First-principles data

- Ag14AuTe in #38, 197Au Mössbauer parameters: r2SCAN Au quadrupole splitting -0.87 mm/s, gold electric field gradient (Vzz) -7.87 ×10²¹ V/m², EFG asymmetry parameter η at the Au site 0.51
- MgNiIr4Ga2 in P4/mmm, 193Ir Mössbauer spectrum: r2SCAN Ir quadrupole splitting 0.15 mm/s, iridium electric field gradient (Vzz) 0.90 ×10²¹ V/m², EFG asymmetry parameter η at the Ir site 0.82
- SrAg2AuIn in #44, 197Au Mössbauer parameters: r2SCAN Au quadrupole splitting -2.14 mm/s, gold electric field gradient (Vzz) -19.5 ×10²¹ V/m², EFG asymmetry parameter η at the Au site 0.45
- Zr5Ti4Ir4 in #87, 193Ir Mössbauer parameters: r2SCAN Ir quadrupole splitting 2.65 mm/s, iridium electric field gradient (Vzz) 16.5 ×10²¹ V/m², EFG asymmetry parameter η at the Ir site 0.49
- Mg3IrGa3 in #12, 193Ir Mössbauer parameters: r2SCAN Ir quadrupole splitting -2.78 mm/s, iridium electric field gradient (Vzz) -17.7 ×10²¹ V/m², EFG asymmetry parameter η at the Ir site 0.34
- AgAuF5 in C2/c, 197Au Mössbauer spectrum: r2SCAN+rVV10 Au quadrupole splitting -1.83 mm/s, gold electric field gradient (Vzz) -17.1 ×10²¹ V/m², EFG asymmetry parameter η at the Au site 0.21
- Cs5AuPoO2 in #123, 197Au Mössbauer parameters: r2SCAN+rVV10 Au quadrupole splitting -6.52 mm/s, gold electric field gradient (Vzz) -61.4 ×10²¹ V/m², EFG asymmetry parameter η at the Au site 0.00
- Ba3AuIn3 in #12, 197Au Mössbauer parameters: r2SCAN Au quadrupole splitting -2.80 mm/s, gold electric field gradient (Vzz) -25.5 ×10²¹ V/m², EFG asymmetry parameter η at the Au site 0.46
- Sr2Au2Bi in #71, 197Au Mössbauer parameters: r2SCAN+rVV10 Au quadrupole splitting 3.84 mm/s, gold electric field gradient (Vzz) 34.8 ×10²¹ V/m², EFG asymmetry parameter η at the Au site 0.49
- Zr2IrIn in #123, 193Ir Mössbauer parameters: r2SCAN Ir quadrupole splitting -2.22 mm/s, iridium electric field gradient (Vzz) -14.4 ×10²¹ V/m², EFG asymmetry parameter η at the Ir site 0.00
- IrNb3S8 in #12, 193Ir Mössbauer parameters: r2SCAN+rVV10 Ir quadrupole splitting -1.85 mm/s, iridium electric field gradient (Vzz) -12.0 ×10²¹ V/m², EFG asymmetry parameter η at the Ir site 0.08
- YSc2Au in #71, 197Au Mössbauer parameters: r2SCAN Au quadrupole splitting -1.36 mm/s, gold electric field gradient (Vzz) -11.7 ×10²¹ V/m², EFG asymmetry parameter η at the Au site 0.77
- FePt6Au in #123, 197Au Mössbauer parameters: r2SCAN Au quadrupole splitting 0.41 mm/s, gold electric field gradient (Vzz) 3.87 ×10²¹ V/m², EFG asymmetry parameter η at the Au site 0.00
- MnIr2Ga8 in #12, 193Ir Mössbauer parameters: r2SCAN Ir quadrupole splitting 2.13 mm/s, iridium electric field gradient (Vzz) 12.9 ×10²¹ V/m², EFG asymmetry parameter η at the Ir site 0.66
- Ca2RhIr2 in #71, 193Ir Mössbauer parameters: r2SCAN Ir quadrupole splitting -2.73 mm/s, iridium electric field gradient (Vzz) -17.6 ×10²¹ V/m², EFG asymmetry parameter η at the Ir site 0.15
- SrAu2Br8 in #97, 197Au Mössbauer parameters: r2SCAN+rVV10 Au quadrupole splitting -0.10 mm/s, gold electric field gradient (Vzz) -0.95 ×10²¹ V/m², EFG asymmetry parameter η at the Au site 0.07